Task: estimate the r²SCAN+rVV10 result for the band of the rock of GeH2 bonded to two Ge (mixed with the motion of the slab's own bonds; rock of GeH3 bonded to Ge; one mode per cell) at the reacting site after the step Ge2H6(g) → Ge2H5* + H* (at the two atoms of one dimer (bare Si and bare Ge)) on Si(001)-2×1 with adsorbed H on all spectator sites (2.4 nm² cell) (remark: the product may have lower forms; less sure, as it couples to atoms that were held).
Answer: band position (harmonic approximation) 311 cm^-1 and harmonic wavenumber with deuterium substituted for hydrogen 227 cm^-1

Task: estimate the rev-vdW-DF2 result for the band of the O-H stretch of hydrogen-bonded OH bonded to Si (the lower in wavenumber of 2 such; one mode per cell) at the reacting site before the step Ta-O-H* + HfCl4 → Ta-O-HfCl3* + HCl (earlier: TaCl5 binds at O-H and loses Cl as HCl, then H2O replaces the grafted group's Cl with OH, releasing HCl (four times)) on α-cristobalite SiO2(101) with 4.9 single silanols per nm² (1.6 nm² cell) (remark: such values missed their lab check in r2SCAN+rVV10).
Answer: band position (harmonic approximation) 2958 cm^-1

Task: estimate the PBEsol at r²SCAN's lattice result for the P_Si-Mg_Si associate in 4H-SiC (4H polytype, charge -1, C1 symmetry, local vibrational mode: the highest of 2, mostly of atoms other than the defect's P) (remark: may lie within the host's longitudinal optical band).
Answer: harmonic wavenumber ν̃ 957 cm^-1

Task: estimate the r²SCAN+rVV10 result for the band of the umbrella of CH3 bonded to Al (2 modes per cell) at the reacting site before the step O-H* + O-AlMe2* → (O)2AlMe* + CH4 (earlier: AlMe3 monomer binds at O-H and loses Me as CH4) on amorphous InGaZnO4 with 6.9 OH per nm² (1.2 nm² cell) (remark: such values missed their lab check in r2SCAN+rVV10; one small patch, and a learned potential made the glass; noisy force constants).
Answer: mean harmonic wavenumber weighted by IR intensity 1189 cm^-1 and harmonic wavenumber with deuterium substituted for hydrogen 937 cm^-1

Task: estimate the RPBE at r²SCAN's lattice result for the Al_Zn-Ag_Zn associate in zincite (ZnO) (charge +1, C1 symmetry, local vibrational mode: the highest of 8, mainly a stretch of O-Al) (remark: its lab check passed, but had no case like this).
Answer: harmonic wavenumber ν̃ 747 cm^-1

Q: What does r2SCAN meta-GGA give for C on S's site next to C on S's site in 2H-WS2 (P63/mmc) (2H polytype, at the measured lattice, charge -2, D3h symmetry, local vibrational mode: the highest of 5, shared by the defect's C and C, 2-fold degenerate)?
A: The harmonic wavenumber ν̃ is 730 cm^-1 and the harmonic frequency with both ¹²C atoms of the defect replaced by ¹³C is 703 cm^-1.

Q: What does rev-vdW-DF2 give for the band of the bend of CH bonded to two C and Ru (the 5th highest in wavenumber of 6 such; 7 modes per cell) at the reacting site after the step RuCp2 → C10H9Ru* + H* (RuCp2 dissociates at a C-H bond of a ring) on bare Ru(0001) (1.0 nm² cell) (remark: such values missed their lab check in r2SCAN+rVV10; the product may have lower forms)?
A: The mean harmonic wavenumber weighted by IR intensity is 801 cm^-1.

Q: What does rev-vdW-DF2 give for the band of the wag of CH2 bonded to C and Si (mixed with the rock of CH3 bonded to C; one mode per cell) at the reacting site after the step O-H* + Si(nPr)Cl3 → O-Si(nPr)Cl2* + HCl on hydroxylated monoclinic HfO2(-111), with 2.3 terminal OH and 2.3 bridging OH per nm² (1.3 nm² cell) (remark: such values missed their lab check in r2SCAN+rVV10; the product may have lower forms)?
A: The band position (harmonic approximation) is 1179 cm^-1.

Q: What does HSE06 at r²SCAN's lattice give for the Mn_Ga-Mg_Ga associate in hexagonal GaN (charge -1, Cs symmetry, local vibrational mode: the 2nd highest of 4, in a phonon gap) (remark: its lab check passed, but had no case like this)?
A: The harmonic wavenumber ν̃ is 372 cm^-1.

Task: estimate the r²SCAN+rVV10 result for the band of the less bonded N-H stretch of hydrogen-bonded NH2 bonded to Hf and Si (one mode per cell) at the reacting site after the step N-H* + HfI4 → N-HfI3* + HI on β-Si3N4(0001) functionalized with NH2 at 6.0/nm² and NH at 6.0/nm² (1.5 nm² cell) (remark: such values missed their lab check in r2SCAN+rVV10; the product may have lower forms).
Answer: band position (harmonic approximation) 3408 cm^-1 and harmonic wavenumber with deuterium substituted for hydrogen 2494 cm^-1

Q: What does DFT (PBEsol) give for the band of the bend of CH bonded to two C and two Mo (mixed with the C-C stretch of CH bonded to two C and two Mo; C-C stretch of CH bonded to two C and Mo; the 5th highest in wavenumber of 7 such; one mode per cell) at the reacting site before the step C5H5* + H* → CpH (earlier: CpH dissociates at a bond to H) on clean Mo(110) (1.1 nm² cell) (remark: such values missed their lab check in r2SCAN+rVV10)?
A: The band position (harmonic approximation) is 973 cm^-1.

Q: What does HSE06 at r²SCAN's lattice give for the Zn_In-N_O associate in cubic In2O3 (charge +3, C1 symmetry, local vibrational mode: the highest of 3) (remark: its lab check passed, but had no case like this)?
A: The harmonic wavenumber ν̃ is 1224 cm^-1.

Task: estimate the PBEsol at r²SCAN's lattice result for the N_As-Mg_Ga associate in zinc blende GaAs (charge -1, C3v symmetry, local vibrational mode: the highest of 3, 2-fold degenerate).
Answer: harmonic vibrational frequency (64-site supercell, single k-point) 476 cm^-1

Task: estimate the RPBE at r²SCAN's lattice result for interstitial F next to interstitial H in CaF2 (Fm-3m) (charge 0, C3v symmetry, local vibrational mode: the 2nd highest of 4, a bend or wag of H across its bond to F, 2-fold degenerate).
Answer: harmonic wavenumber ν̃ 1155 cm^-1

Q: What does r²SCAN+rVV10 give for the band of the in-plane vibration of H bonded to three W (the lower in wavenumber of 2 such; 2 modes per cell) at the reacting site after the step aniline → NHPh* + H* (aniline dissociates at a bond to H) on bare W(110) (1.1 nm² cell) (remark: such values missed their lab check in r2SCAN+rVV10; the product may have lower forms)?
A: The mean harmonic wavenumber weighted by IR intensity is 588 cm^-1 and the harmonic wavenumber with deuterium substituted for hydrogen is 497 cm^-1.

Q: What does r²SCAN+rVV10 give for the band of the wag of CH2 bonded to C and Ir (one mode per cell) at the reacting site after the step Ru(EtCp)2 → C14H17Ru* + H* (Ru(EtCp)2 dissociates at a C-H bond of an ethyl's CH3) on Ir(111), with a quarter layer of O in fcc hollows (2×2) (1.0 nm² cell) (remark: such values missed their lab check in r2SCAN+rVV10; the product may have lower forms)?
A: The band position (harmonic approximation) is 1131 cm^-1.